Simulation summary

At the evGW@r2SCAN level, Ti3PtS8 [R-3m] shows a calculated electronic band gap of 1.1 eV.

According to HSE06, RhCo3Ni2Ga6 [I4/mmm] (+3% biaxial strain in the (110) plane, other dimensions held) has a magnetic moment per atom of 0.4 μB per atom.

At the PBEsol level, tetragonal Zr2MnIn [#123] (at 7.5 GPa) shows a calculated electronic band gap of 0.0 eV.

According to GLLB-SC, half-Heusler ZrPtPb has a calculated E_g (direct) of 1.708 eV.